DFT results

YMoC2 (100) (space group No. 62), C-terminated, with C and YMo beneath
functional: r2SCAN
outer atoms move out from slab middle (C): -1.73 Å

KSbS2 (010) (space group No. 15), K-terminated, with Sb beneath
functional: r²SCAN+rVV10
outer atoms move out from slab middle (K): -0.01 Å

La3Co2Zn2 (001) (space group No. 12), La-terminated, with Zn beneath
functional: r2SCAN
outer atoms move out from slab middle (La): -0.05 Å

barium magnesium fluoride (010) (space group No. 36), F-terminated, with F and Ba beneath
functional: r2SCAN
outer atoms move out from slab middle (F): -0.08 Å

post-perovskite magnesium metagermanate (021), terminated by half a layer of Ge, with O beneath
functional: r2SCAN
outer atoms move out from slab middle (Ge): -0.64 Å

CoRu (001) (space group No. 51), Co-terminated, with Ru beneath
functional: r2SCAN
outer atoms move out from slab middle (Co): -0.09 Å

Sc2CrF8 (010) (space group No. 12), terminated by 2 F, with Sc2CrF4 beneath
functional: r²SCAN+U
outer atoms move out from slab middle (F): 0.02 Å

Ti4P3 (110) (space group No. 220), terminated by half a layer of Ti, with TiP beneath
functional: r2SCAN
outer atoms move out from slab middle (Ti): -0.32 Å

NiRh2Se4 (001) (space group No. 12), terminated by half a layer of Se, with half a layer of Ni, half a layer of Se and Rh beneath
functional: r2SCAN
outer atoms move out from slab middle (Se): -0.02 Å

A15 Nb3Sb (211), Nb-terminated, with NbSb beneath
functional: r2SCAN
outer atoms move out from slab middle (Nb): -0.29 Å

B2 PdAl (110), PdAl-terminated, with PdAl beneath
functional: r2SCAN
outer atoms move out from slab middle (Pd): -0.09 Å
outer atoms move out from slab middle (Al): 0.02 Å

La2Al3Ge4 (001) (space group No. 64), terminated by half a layer of Al, with Ge beneath
functional: r2SCAN
outer atoms move out from slab middle (Al): -0.16 Å

K2GeAs2 (110) (space group No. 72), K-terminated, with As beneath
functional: r²SCAN+rVV10
outer atoms move out from slab middle (K): -0.14 Å

sulfur trioxide (100) (space group No. 14), terminated by 2 O, with S beneath
functional: r²SCAN+rVV10
outer atoms move out from slab middle (O): 0.03 Å

Cs3MgH5 (space group I4/mcm), (101) surface, ending in half a plane of H over H and Cs
functional: r2SCAN
outer atoms move out from slab middle (H): -0.29 Å

CoNi5 (100) (space group No. 12), terminated by 2 Ni, with CoNi beneath
functional: r2SCAN
outer atoms move out from slab middle (Ni): -0.06 Å